Computed values

| Compound | Space group | Functional | Result |
|---|---|---|---|
| CsK2F3 | P-3m1 | r2SCAN meta-GGA | electron DOS mass mde 0.52 mₑ; CB effective density of states at room temperature 9.5e+18 cm⁻³; energy difference between the first and second conduction bands 0.80 eV; hole effective mass mp* 15 mₑ; valence-band density-of-states effective mass 27 mₑ; effective density of states in the valence band at room temperature 3.5e+21 cm⁻³ |
| PuRb₂As₂O₆ | C2/m | r2SCAN meta-GGA | electron DOS mass mde 5.1 mₑ; CB effective density of states at room temperature 2.9e+20 cm⁻³; energy separation to the next conduction band of the same spin 0.14 eV; energy offset to the CBM of the other spin channel 1.08 eV; hole effective mass mp* 3.1 mₑ; valence-band density-of-states effective mass 6.0 mₑ |
| C10H18N2O7 | Pc | r2SCAN+rVV10 | electron DOS mass mde 10 mₑ; CB effective density of states at room temperature 8.1e+20 cm⁻³; energy difference between the first and second conduction bands 0.00 eV; hole effective mass mp* 7.7 mₑ; valence-band density-of-states effective mass 12 mₑ; effective density of states in the valence band at room temperature 1e+21 cm⁻³ |
| Ca₂GeS₄ | Fddd | r2SCAN+rVV10 | electron DOS mass mde 0.83 mₑ; CB effective density of states at room temperature 1.9e+19 cm⁻³; energy difference between the first and second conduction bands 0.26 eV; hole effective mass mp* 1.1 mₑ; valence-band density-of-states effective mass 1.8 mₑ; effective density of states in the valence band at room temperature 6.1e+19 cm⁻³ |
| MgLi₃K₃Br₈ | R3̄m | r2SCAN+rVV10 | electron DOS mass mde 0.38 mₑ; CB effective density of states at room temperature 5.9e+18 cm⁻³; energy difference between the first and second conduction bands 1.01 eV; hole effective mass mp* 2.8 mₑ; valence-band density-of-states effective mass 7.4 mₑ; effective density of states in the valence band at room temperature 5.1e+20 cm⁻³ |
| OsAlSrO₅ | C2/c | r2SCAN meta-GGA | electron DOS mass mde 4.5 mₑ; CB effective density of states at room temperature 2.4e+20 cm⁻³; energy separation to the next conduction band of the same spin 0.00 eV; hole effective mass mp* 2.2 mₑ; valence-band density-of-states effective mass 7.2 mₑ; effective density of states in the valence band at room temperature 4.8e+20 cm⁻³ |
| RuNaO₂F₂ | P2₁/c | r2SCAN meta-GGA | electron DOS mass mde 4.0 mₑ; CB effective density of states at room temperature 2e+20 cm⁻³; energy separation to the next conduction band of the same spin 0.12 eV; hole effective mass mp* 2.2 mₑ; valence-band density-of-states effective mass 8.6 mₑ; effective density of states in the valence band at room temperature 6.4e+20 cm⁻³ |
| CuCaF₆ | C2/m | r2SCAN meta-GGA | electron DOS mass mde 6.5 mₑ; CB effective density of states at room temperature 4.2e+20 cm⁻³; energy separation to the next conduction band of the same spin 0.53 eV; hole effective mass mp* 4.3 mₑ; valence-band density-of-states effective mass 5.4 mₑ; effective density of states in the valence band at room temperature 3.1e+20 cm⁻³ |